Computed values

When LaF2I in R-3m (-1.5% biaxial strain in the (0001) plane) is calculated with EV93, the calculated E<sub>gap</sub> is 2.9 eV.